Calculated properties

Crystal	Space group	Method	Remark	Result
C3H10CdNO7P	Cc	r2SCAN+SOC	-	SOC-induced valence-band spin splitting 2 meV; conduction-band spin splitting 0.00 meV
C8H8N8O7	P-1	HSE06 hybrid DFT	-	computed minimum direct band gap 3.02 eV; computed SOC-corrected band gap 3.02 eV
potassium silver iron fluoride K2AgFeF6	R-3	r2SCAN+U	-	electron density-of-states effective mass 45 mₑ; NC (300 K) 7.6e+21 per cm³; energy difference from the first conduction band to the next with the same spin 0.00 eV; effective hole mass 2.0 mₑ; mdh* 3.5 mₑ; effective density of states in the valence band at 300 K 1.6e+20 per cm³
manganese chromium telluride Mn3Cr3Te8	R-3m	HSE06 hybrid DFT	-	computed bandgap 0.00 eV
sodium praseodymium actinium telluride Na3PrAc2Te6	C2/m	r2SCAN+rVV10 shifted to the HSE06 gap	4f levels left out	computed absorption threshold measured from the band-gap energy 0.68 eV; direct absorption onset at α = 10 μm⁻¹ 2.83 eV; α at 589 nm (direct transitions only) 0.00 per μm; ideal PCE at 0.5 μm absorber thickness (direct transitions only) 8.1 %
barium aluminum silicide BaAlSi	P63/mmc	r2SCAN meta-GGA	metallic, and in good metals electrons carry most of the heat	ratio of bulk to shear moduli (K/G) 1.28; longitudinal wave velocity 5.28 km/s; transverse sound velocity 3.27 km/s; mean sound speed 3.60 km/s; Debye temperature θD 354 K; amorphous limit of the lattice thermal conductivity 0.71 W/(m·K)
Ca-Cu-Ag-Al compound CaCu2AgAl2	Cmmm	r2SCAN meta-GGA	-	electronic density of states at the Fermi level N(EF) 0.25 per eV per atom
iridium telluride IrTe2	C2/m	r2SCAN meta-GGA	-	elastic constant C44 47.6 GPa; elastic constant C55 71.6 GPa; elastic constant C66 49.8 GPa; elastic constant C15 -19.1 GPa; elastic constant C25 4.2 GPa; elastic constant C35 -16.4 GPa